Computed values

Formula	Symmetry	Functional	Magnetic moment per atom [μB per atom]
Sc13Os3Te8	P-4n2	r2SCAN+rVV10	0.0
CsYP2Se6	P312	r2SCAN+rVV10	0.0
Zn₂GeTe₄	I4̄, tetragonal	r2SCAN+rVV10	0.0
NaNb₃O₆F₃	C2, monoclinic	DFT (r2SCAN)	0.0
Mg₅Al₁₆O₃	I4/mmm, tetragonal	DFT (PBEsol)	0.0
ordered Mg₀.₅Cd₀.₅Te	I4̄2d, tetragonal	r2SCAN+rVV10	0.0
ZrTeSe₂	Pnma, orthorhombic	r2SCAN+rVV10	0.0
BeB₄	Im3̄m, cubic	DFT (r2SCAN)	0.0
NbWGeSi₃	P4mm, tetragonal	DFT (r2SCAN)	0.0
FeOCl-type ZrNCl	-	DFT (r2SCAN)	0.0
ThVO₄Cl	C2/m, monoclinic	r2SCAN+rVV10	0.0
Zr₂WC₃	P3̄m1, trigonal	DFT (r2SCAN)	0.0
As2Te2Se	R-3m	HSE06+D3	0.0
MgPd₅S	P4/mmm, tetragonal	DFT (r2SCAN)	0.0
Si₂Te₃	C2/m, monoclinic	DFT (r2SCAN)	0.0
TlInSeS	R3m	HSE06+D3	0.0
Na₂MgBi₂	P4/nmm, tetragonal	r2SCAN+rVV10	0.0
TiW₂C₃	P3̄m1, trigonal	DFT (r2SCAN)	0.0
Tl₄CdZn₅Te₈	C2, monoclinic	DFT (r2SCAN)	0.0
ZrWRe₂N₆	Amm2, orthorhombic	DFT (r2SCAN)	0.0
fluorite-type CuAl₂	Fm3̄m, cubic	DFT (r2SCAN)	0.0
Cu₃BSe₄	I4̄2m, tetragonal	hybrid DFT (HSE06)	0.1
Tl6PbBr8	R-3	r2SCAN+rVV10	0.0
Ag₃Hg₂In	P2/c, monoclinic	DFT (r2SCAN)	0.0
CoGeTe	P2₁/c, monoclinic	r2SCAN+rVV10	0.0
BiScO₄	P2/c, monoclinic	DFT (r2SCAN)	0.0
Pb₄HfSn₃O₁₂	R3, rhombohedral	r2SCAN+rVV10	0.0
AgBiSnS₃	P3m1, trigonal	r2SCAN+rVV10	0.0
BiRhTe	P2₁3, cubic	r2SCAN+rVV10	0.0
AuO	Pbcn, orthorhombic	DFT (r2SCAN)	0.0
TiZnGe	P4/nmm, tetragonal	DFT (r2SCAN)	0.0
TlLuO₂	R3̄m, rhombohedral	DFT (r2SCAN)	0.0